Computed values

| formula | space group | functional | product of resistivity and electron mean free path along the least favourable axis [×10⁻¹⁶ Ω m²] |
|---|---|---|---|
| In3 Sc2 Zn3 | #6 | r2SCAN | 17.7 |